Computed values

Crystal, Symmetry, Case, Theory, Result
ordered Mg0.2Zn0.8S(3 1 2) surface, I-4, -, r2SCAN meta-GGA, surface formation energy 0.57 J/m^2
RbCu4Se3, P4/mmm, -, r2SCAN meta-GGA, density 5.94 g/cm3; formation energy with respect to competing phases 12 meV per atom; E_coh per atom 3.44 eV per atom; DOS at EF 0.39 per eV per atom
Er2FeSi2, C2/m, (20-1) surface, RPBE, RPBE adsorption energy of H -0.30 eV; ΔE_ads(CH3) at the RPBE level 0.47 eV; RPBE ΔΔE_ads (H − CH3) -0.77 eV
B6 Ti5, Cmmm, -, r2SCAN meta-GGA, magnetic moment per atom 0.00 Bohr magnetons per atom
Ag1 Cu2 Y2(2 1 1) surface, P4/mbm, -, r²SCAN+rVV10, surface formation energy 1.34 J/m^2
Cs1 H3 Sr1(1 0 0) surface, Pm-3m, -, r2SCAN meta-GGA, surface formation energy 0.30 J/m^2
Cu3 Rh1 Sc4, Im-3m, -, r2SCAN meta-GGA, average surface energy of the equilibrium crystal shape 1.46 J/m^2; flatness of the Wulff polyhedron 1; elongation of the equilibrium crystal shape 1; equilibrium crystal shape (ECS) sphericity Ψ 0.95; nanoparticle formation energy (size 5 nm) -0.265 eV per atom
YMgNi2Ge2, P-3m1, -, GGA-PBEsol, magnetic moment per atom 0.00 Bohr magnetons per atom
B1 Hf5 N4, I4/m, -, r2SCAN meta-GGA, elongation of the equilibrium crystal shape 1.03; flatness of the Wulff polyhedron 1; average surface energy of the equilibrium crystal shape 1.764 J/m^2; nanoparticle formation energy (size 5 nm) -1.525 eV per atom; equilibrium crystal shape (ECS) sphericity Ψ 0.83
Al1 Ga1 O3, Pna21, -, r2SCAN meta-GGA, modulus of rigidity (G) 91 GPa; Young's modulus (Y) 240 GPa
Sc5Sn, Cmcm, (310) surface, r2SCAN meta-GGA, electron work function 3.64 eV
Al2 Ga4 O9, P-3c1, -, "derived from HSE06, and from the study of self-trapping (r²SCAN, with the carrier's self-interaction removed), with any spin-orbit correction", "calculated conduction band minimum relative to the small hole polaron level, with any spin-orbit correction to Eg 3.50 eV"
Ag2 S2 Si1 Te1, Imm2, "neutral Vac(Ag), under silver-rich conditions", r²SCAN+rVV10, ΔEf 0.50 eV
Hf3 Se4, P63/m, -, r²SCAN+rVV10, atomic volume 24.0 Å^3/atom
Cs1 Na2 P1 S4, I-42m, -, "an optimally tuned hybrid (PBE-based, with a spin-orbit correction)", calculated optimally tuned hybrid-functional separation between the lowest direct gap and the fundamental gap 0.00 eV
C2 F2 Hf3, R-3m, spin polarization neglected, r2SCAN meta-GGA, formation energy -2.05 eV per atom